At the transition-state theory on r²SCAN+rVV10 level, the reaction [C7H8N]* + Ru(EtCp)2 → EtCp* + [C7H8N]Ru(EtCp) (Ru(EtCp)2 = bis(ethylcyclopentadienyl)ruthenium) at a full inhibitor layer of p-toluidine (bound by toluidine → C7H8N* + ½ H2; 5.6 per nm²), less one molecule per cell, on TiN (100), bare (A = 1.78 nm², P = 10 Pa) (remark: not checked against measurements; a surface atom is drawn up, over an unknown barrier; an inhibitor lifts off the surface, over an unknown barrier; from a constrained structure, not a true saddle; its electronic state is in doubt; the final products' energy is unknown; with estimated vibrations) shows a log10 of the net rate per site in s⁻¹, ignoring competing reactions (150 °C) of -77.5, a log10 of the net rate per site in s⁻¹, ignoring competing reactions (250 °C) of -62.9 and a log10 of the net rate per site in s⁻¹, ignoring competing reactions (350 °C) of -52.9.

At the r²SCAN+rVV10 level, MoF6 adsorbed on Ru(0001) surface with a full monolayer of hydrogen adsorbed at fcc sites (supercell area of 1.01 nm²) (remark: a structure isn't fully relaxed) shows a change in the cell's dipole moment on adsorption (positive if its positive end points outward) of -0.61 e Å, a change in work function on adsorption of 1.10 eV, a zero-point correction to the adsorption energy of -0.01 eV and a harmonic entropy of adsorption (250 °C, 1 bar) of -135 J/(mol K).

According to HSE06-D3(BJ)//r²SCAN+rVV10, the reaction O-H* + TiBr4 → O-TiBr3* + HBr at a full inhibitor layer of (dimethylamino)trimethylsilane (bound by SiMe3(NMe2) + H* → SiC3H9* + C2H7N; 2.8 per nm²), less one molecule per cell, on OH-terminated amorphous SiO2 (4.1 OH nm⁻²) (supercell area of 1.45 nm²) (remark: not checked against measurements; one patch of a glass that a learned potential made; the slab has a lower form) has a transition-state energy (relative to the separated reactants) of 0.14 eV, an activation barrier (from the adsorbed state) of 0.87 eV, a shift of the transition-state energy by the inhibitor (inhibited less uninhibited surface, each at its best site) of 0.48 eV, a reaction energy (from the separated reactants to the adsorbed products) of -0.33 eV and a reaction energy (from the separated reactants to the separated products) of 0.03 eV.

According to rev-vdW-DF2//r²SCAN+rVV10, MoO2Cl2 adsorbed on a full inhibitor layer of aniline (bound by aniline → C6H6N* + H*; 1.7 per nm²) on bare a-HfO2 (supercell area of 1.19 nm²) (remark: not checked against measurements; one patch of a glass that a learned potential made) has a molecular adsorption energy (negative if bound) of -1.32 eV.

At the transition-state theory on optB88-vdW//r²SCAN+rVV10 level, the reaction C5H9O2* → C4H9* + CO2 at a full inhibitor layer of pivalic acid (bound by tBuCOOH → C5H9O2* + ½ H2; 3.4 per nm²) on clean (111) facet of Cu (supercell area of 1.48 nm²) (remark: r2SCAN+rVV10 missed its lab check on layers' densities and losses; faster ways of decomposing weren't searched; with estimated vibrations) shows a log10 of the net rate per site in s⁻¹, ignoring competing reactions (150 °C) of -19.8, a log10 of the net rate per site in s⁻¹, ignoring competing reactions (250 °C) of -13.5, a log10 of the net rate per site in s⁻¹, ignoring competing reactions (350 °C) of -9.2 and a log10 of the net rate per site in s⁻¹, ignoring competing reactions (450 °C) of -6.1.

According to r²SCAN+rVV10, tetrakis(dimethylamido)hafnium adsorbed on a full inhibitor layer of CF3C2H4SH (bound by CF3C2H4SH → C3H4SF3* + ½ H2; 6.1 per nm²) on clean (110) facet of W (supercell area of 1.48 nm²) has a shortest distance from the molecule's H to an inhibitor's F of 2.55 Å, a height of the precursor's Hf above the undisturbed layer's top heavy atom of 3.6 Å and a net Bader charge of the adsorbed molecule of 0.23 e.

At the rev-vdW-DF2//r²SCAN+rVV10 level, the reaction Mo(cht)(CO)2* + H2 → Mo(cht)(CO)(H2)* + CO on β-Si3N4(0001) with 6.0 OH and 6.0 NH per nm², carrying the product of Mo(cht)(CO)3 → Mo(cht)(CO)2* + CO (1.50 nm² cell) (remark: not checked against measurements; the precursor's own reaction is doubtful; the slab has a lower form) shows a reaction energy (from the separated reactants to the adsorbed products) of 1.45 eV, a reaction energy (from the separated reactants to the separated products) of 1.46 eV and a desorption energy of the gaseous product of 0.02 eV.

At the optB88-vdW//r²SCAN+rVV10 level, HfCl4 adsorbed on a full inhibitor layer of butanethiol (bound by BuSH + NH2* → C4H9S* + NH3; 3.4 per nm²) on Si(100)-2×1 fully covered by H–Si–Si–NH2 dimers with the same orientation along the row (supercell area of 1.18 nm²) (remark: not checked against measurements) shows a molecular adsorption energy (negative if bound) of -0.99 eV.